DFT results

| compound | space group | system | theory | remark | result |
|---|---|---|---|---|---|
| amorphous phase of In-Ga-Zn-O with 2:1:1 cation stoichiometry | - | O atom (bonded to 2 In and 2 Zn; 3.64 Å from the defect) at an O vacancy holding one H (charge +1; as H on metal; the missing O was bonded to 4 In; nearest metals In at 2.0 Å, In at 2.3 Å, In at 2.5 Å, In at 2.7 Å and In at 3.6 Å) | LAK on r²SCAN geometries | such values missed their lab check; a learned potential made the glass | ¹⁷O NMR quadrupolar coupling parameter C_Q -2.85 MHz |
| platinum (Pt) | Fm-3m | Cu substituting for Pt at the (111) coherent twin boundary | PBEsol on r²SCAN geometries | not checked against measurements | E_seg at the site nearest the fault plane, negative for binding 0.030 eV; ΔE_seg (most favorable site near the fault, negative = segregation favored) -0.012 eV |
| bare Mo(110) | - | reaction Mo(PhEt)2 → C16H19Mo* + H* (by C-H scission; Mo(PhEt)2 = bis(ethylbenzene)molybdenum) at a full inhibitor layer of 3-hexyne (bound by hexyne → C6H9* + ½ H2; 3.3 per nm²), 1.54 nm² cell | rev-vdW-DF2//r²SCAN+rVV10 | not checked against measurements; a structure isn't fully relaxed | ΔE‡ relative to the separated reactants 1.52 eV; inhibitor-induced shift in transition-state energy (inhibited minus uninhibited surface, each at its best site) 4.60 eV; reaction energy with the products still adsorbed, referenced to the separated reactants 0.67 eV |
| substitutional Cl on the Ni site at the Σ5(210)[001] symmetric tilt grain boundary of CsCl-type NiAl | - | segregant areal density 2.73 nm^-2 | LAK + Landauer transport | the same calculation in r2SCAN missed its lab check on pure metals' clean boundaries; the solute changed the boundary's structure; may not be converged | ΔRA relative to the clean boundary 0.498 fΩ m²; area-specific resistance 1.35 fΩ m²; 1 − T̄ (T̄ = mean electron transmission probability) 57.7 %; conductance per area from the Landauer formula 0.4279 ×10¹⁵ S/m² |
| Rh(acac)3 adsorbed on Rh(111) precovered with 23.5 B per nm² | - | 1.57 nm² cell, acac: acetylacetonate | r²SCAN+rVV10//rev-vdW-DF2 | the same calculation in rev-vdW-DF2 missed its lab check on clean surfaces; the surface itself rearranges; the layer has a lower arrangement that the search missed; the search may have missed a lower arrangement of the layer; the slab's lower magnetic state isn't used | adsorption energy, with more negative values meaning stronger binding -1.72 eV; adsorption energy difference from the bare surface (positive if weaker) 1.55 eV |
| α-quartz silicon(IV) oxide | P3221 | Cr dopant on a Si site (Cr_{Si}), charge 0, spin 1, about C2 symmetry, nucleus: Si with 4 O at 1.61 to 1.62 Å, 3.13 Å from the atom with the most spin, mean of 2 alike, the lower in isotropic coupling's size of 2 such | PBEsol on HSE06 geometries | the isotropic part lacks core polarization | Fermi-contact hyperfine coupling a for silicon-29 -6.76 MHz; A_dip(²⁹Si) (A∥ = A_iso + 2A_dip) -0.85 MHz |
| amorphous phase of In-Ga-Zn-O with 2:1:3 cation stoichiometry | - | O atom (bonded to 2 In and 1 Ga; 3.19 Å from the defect) at interstitial H (charge +1; as a hydroxyl; nearest metals Zn at 2.3 Å, Zn at 2.4 Å, Ga at 2.5 Å, In at 2.9 Å and In at 2.9 Å) | r2SCAN | such values missed their lab check; a learned potential made the glass | ¹⁷O NMR quadrupolar coupling parameter C_Q 4.09 MHz; η_Q 0.27 |
| surface reaction MoOCl2(ads) → MoCl2(ads) + O(ads) on the Mo/N-terminated (001) plane of β-Mo2N | - | - | r²SCAN+rVV10//rev-vdW-DF2 | the same calculation in rev-vdW-DF2 missed its lab check | E_TS − E_IS, with the adsorbed reactant as initial state 1.05 eV |